amorphous InGaZnO4 of low density (4.75 g/cm³), O atom (neighbours Zn at 2.08 Å (which has 4 O), In at 2.08 Å (5 O), In at 2.12 Å (4 O), Ga at 2.12 Å (5 O)), defect-free, quenched sample 6, 1 eV broadening, energy scale calibrated to ZnO's measured peak
functional: r2SCAN with half a core hole
remark: such values missed their lab check; a learned potential made the glass
X-ray absorption onset E_onset at the O K edge (0.25 Mb criterion): 531.27 eV
spectral centroid Ec of the oxygen K-edge absorption in the range 528 to 548 eV: 538.69 eV
O K-edge XAS peak position (1st of 3 peaks): 535.4 eV
O K-edge XAS peak position (peak 2 of 3): 538.5 eV
E_peak (O K-edge absorption, peak 3 of 3): 546.0 eV